First-principles data

GaMe3 adsorbed on bare β-Si3N4(0001), coverage 0.67 per nm², reacted: split into Ga (on N) and 3 × CH3 (on Si), 3 Ga-C bonds opened / r2SCAN+rVV10 (remark: the surface is metastable, as it has a lower form) / length of the shortest adsorbate-to-surface Ga-N bond: 1.93 Å / length of the shortest adsorbate-to-surface C-Si bond: 1.86 Å
GaCl3 on NH-terminated TiN(111), with 1 ML NH in the next-layer N sites, molecular adsorption, coverage 1.08 nm⁻² / r2SCAN+rVV10 (remark: an idealized termination) / length of the shortest adsorbate-to-surface Ga-N bond: 1.95 Å / length of the shortest N-H···Cl H-bond, measured from the surface H atom to the acceptor: 2.31 Å / maximum adsorption-induced Ga–Cl bond length change: 0.112 Å